Computed values

optB86b-vdW predicts that La2CoPt3Ge4 in P-4m2 (spins ferromagnetic) has a density of states within about 0.4 eV of the Fermi level of 0.548 states/eV per atom, a spin polarisation near the Fermi level of -1.71 % and a largest spin moment on one atom of 0.973 μB.
HSE06 predicts that Co2WSi2 in I4/mmm, no. 139 (remark: without LO-TO splitting) has a highest zone-center phonon frequency of 589 cm-1.
r2SCAN+D3(BJ) gives CdSn3O4 in I4mm, no. 107 a mean electron effective mass of 0.69 m_e.
PBEsol gives UZn2P2O10 in C2/m, no. 12 (remark: without LO-TO splitting) a highest zone-center phonon frequency of 1074 cm-1.
rigid-ion Morse (force field) gives gahnite (ZnAl2O4) (shear strain of +3% between the [001] and [110] directions) an energy relative to the unstrained cell of 3.360 meV/atom and a shear stress of 3.856 GPa.
LDA predicts that Nb5Ni in P4/mmm has a density of states within about 0.2 eV of the Fermi level of 1.219 states/eV per atom.
HSE06 predicts that Zn4SSe3 in Pmm2 has a calculated band gap of 2.5 eV.
PBEsol gives Cd2HgS2Te in Cm, no. 8 (at 1 GPa) a volume of 27 Å³/atom.
PBEsol gives Sc3P2Bi in P63/mmc, no. 194 (uniaxially strained by -3% along [0001]) a volume of 20 Å³/atom.
r2SCAN+rVV10 predicts that YScIn2N4 in R3m (+3% biaxial strain in the (0001) plane) has a calculated band gap of 1.3 eV.
PBEsol+SOC gives Ca3CoNb2O9 in P-3m1 a net magnetic moment of 0.2 μB/atom.
LDA gives simple hexagonal Si in P6/mmm (started as Cmcm) a refractive index at 193 nm of 0.401 and an extinction coefficient at 193 nm of 2.755. Experiment gives Si (Fd-3m) a refractive index of 3.49 (at 1350 nm).